Simulation summary

## ScIn$_2$ (131) (space group Cmmm, no. 65)
DFT (r2SCAN) results
remark: on (131), next to Sc
barrier to splitting adsorbed NH3 in r2SCAN: 1.10 eV
barrier to splitting gaseous NH3 in r2SCAN: 0.04 eV
transition-state energy for splitting NH3 in r2SCAN: 0.044 eV

## CsAgSn$_3$ (space group I4mm, no. 107), face: (0 0 1)
DFT (r2SCAN) results
mean surface energy of the equilibrium shape: 0.37 J/m²
share of the equilibrium shape on its main form of face: 41 %
flatness of the equilibrium shape: 1.12
elongation of the equilibrium shape: 1
sphericity of the equilibrium shape: 0.95
formation energy of a 5 nm particle: -0.052 eV per atom

## MgCoGe$_2$O$_6$ (space group C2/c, no. 15)
r²SCAN+U results
formation energy: -2.06 eV per atom

## Ba$_4$Ir$_2$O$_9$ (space group P$\bar{3}$m1, no. 164)
DFT (r2SCAN) results
density: 7.50 g/cm³
energy above competing phases: 25 meV/atom
cohesive energy: 5.27 eV/atom
states at Fermi level: 0.17 per eV per atom

## W$_2$Mo$_3$ (103) (space group I4/mmm, no. 139)
DFT (r2SCAN) results
surface energy: 3.54 J/m²

## ZrTi2Ga5 (space group P4/mbm)
r²SCAN+rVV10 results
density: 6.88 g/cm³
energy above competing phases: 25 meV/atom
cohesive energy: 4.42 eV/atom
states at Fermi level: 0.44 per eV per atom

## CsYS$_4$ (001) (space group P4/nbm, no. 125)
r²SCAN+rVV10 results
surface energy: 0.45 J/m²

## Y$_3$ScO$_6$ (space group Ia$\bar{3}$, no. 206), carriers: electrons
hybrid DFT (HSE06) results
least vertical distance from the electrons' band to the next, near its edge, in HSE06, up to 5 eV: 0.64 eV

## titanium aluminum carbide 312 (space group P6$_3$/mmc, no. 194)
r²SCAN+rVV10 results
formation energy: -0.90 eV per atom

## AgHg$_2$InS$_4$ (space group Cm, no. 8)
r²SCAN+rVV10 results
remark: with most of the surface rearranged
elongation of the equilibrium shape: 1.3
flatness of the equilibrium shape: 1.01
share of the equilibrium shape on its main form of face: 20 %
mean surface energy of the equilibrium shape: 0.417 J/m²
formation energy of a 5 nm particle: -0.273 eV per atom
sphericity of the equilibrium shape: 0.94

## Cu3AsSeS3 (space group Cm)
RPBE results
adsorption energy of H by RPBE: -0.57 eV
adsorption energy of OH by RPBE: 0.71 eV

## Ba$_3$Er$_2$O$_5$Cl$_2$ (001) (space group I4/mmm, no. 139), atoms: as cut
DFT (r2SCAN) results
remark: 4f levels left out
semilocal ionisation energy: 5.73 eV
semilocal electron affinity: 1.50 eV